Ba5Sr4Ca4 (P-1), Mg substituting for Sr, 1 in 8 / DFT-r2SCAN / ΔE_sub 0.20 eV
tetragonal ordered BeZnS0.5Te1.5 (P-4m2), point defect Au_Be, 1 of 8 replaced / DFT (LDA) (remark: doubtful: it includes the strain energy of another functional's geometry) / ΔE_sub 1.36 eV
rhombohedral NiCa4 (R-3m), point defect Cu_Ni, 1 of 7 replaced / DFT (LDA) (remark: doubtful: it includes the strain energy of another functional's geometry) / ΔE_sub -0.03 eV
AuGaSe2 (P42/m), As substituting for Se, 1 in 16 / DFT-PBEsol (remark: doubtful: it relaxed to a cell whose proportions differ from the given one's by over 8%) / ΔE_sub 1.78 eV
trigonal ordered SnS1.5Se0.5 (P3m1), point defect As_S (site 4 of 6), 1 of 18 replaced / r2SCAN+D3(BJ) / ΔE_sub 2.16 eV
rhombohedral Ga2Zn3Se6 (R3), point defect In_Zn, 1 of 9 replaced / AM05 (remark: doubtful: it includes the strain energy of another functional's geometry) / ΔE_sub 1.37 eV
cubic NiCoAs (F-43m), point defect Cu_Co, 1 of 8 replaced / r2SCAN+rVV10 (remark: doubtful) / ΔE_sub 0.02 eV
orthorhombic BaTeS3 (Pnma), point defect Cs_Ba, 1 of 8 replaced / r2SCAN+rVV10+SOC (remark: doubtful: it includes the strain energy of another functional's geometry) / ΔE_sub 3.48 eV
monoclinic Pt3Mo7W2 (Pm), point defect Zr_W (site 2 of 2), 1 of 4 replaced / SevenNet-l3i5 (machine-learned potential) / ΔE_sub -1.05 eV
MoIr3 (P63/mmc), Ni substituting for Ir, 1 in 18 / DFT-PBEsol / ΔE_sub 0.52 eV
hexagonal Ir3Mn (P-6m2), point defect Mo_Mn, 1 of 9 replaced / DFT-HSE06 / ΔE_sub -2.78 eV
monoclinic Bi2PdCs2 (C2/c), point defect Ba_Cs (18-fold site), 1 of 12 replaced / DFT-HSE06 / ΔE_sub -0.17 eV
cubic Sn2Ir (Fm-3m), point defect Co_Ir, 1 of 8 replaced / DFT (LDA) (remark: doubtful: it includes the strain energy of another functional's geometry) / ΔE_sub 0.56 eV
tetragonal Ag2AuSiSe4 (I-42m), point defect Sb_Si, 1 of 4 replaced / rVV10 (remark: doubtful: it includes the strain energy of another functional's geometry) / ΔE_sub 0.88 eV
Zn2SiO4 phase II, point defect C_Si, 1 of 8 replaced / PET-OMat-S (machine-learned potential) / ΔE_sub 5.71 eV
orthorhombic TiZrN (Pmn21), point defect O_N, 1 of 8 replaced / DFT-r2SCAN / ΔE_sub -1.63 eV
hexagonal Rh6LaSi4 (P-6m2), point defect Ga_Si (8-fold site), 1 of 12 replaced / PET-OMAD-S (machine-learned potential) / ΔE_sub 0.84 eV
PdHgRh2O6 (Cmmm), Cl substituting for O (2-fold site), 1 in 18 / DFT-HSE06 / ΔE_sub 0.99 eV
Sc3IrGa3 (C2/m), Sn substituting for Ga (next to 1 Ga and 3 Ir), 1 in 18 / PET-OMAD-S (machine-learned potential) / ΔE_sub 0.29 eV
hexagonal GeSe, point defect Sn_Ge (site 1 of 2), 1 of 16 replaced / DFT-HSE06 (remark: doubtful: it includes the strain energy of another functional's geometry) / ΔE_sub -0.15 eV
hexagonal SnAu2Ba2As (P-6m2), point defect Ge_As, 1 of 4 replaced / DFT-PBEsol / ΔE_sub 0.85 eV
orthorhombic Cu5Pd5Y2 (Pmmm), point defect Zr_Y (18-fold site), 1 of 4 replaced / PET-MAD-S 1.6 (machine-learned potential) / ΔE_sub 1.20 eV
Zr4NbC4 (I4/m), Ti substituting for Zr, 1 in 16 / DFT-HSE06 / ΔE_sub 0.27 eV
C15 V2Ta, point defect Ca_Ta, 1 of 8 replaced / DFT-HSE06 / ΔE_sub 4.57 eV